crystal & space group & system & theory & net magnetic moment [μB/atom] \\
\hline
C₆H₁₈Cr₂N₁₂ & R3̄ & uniaxially strained by +0.8% along [11̄00] & r2SCAN+rVV10 & 0.16 \\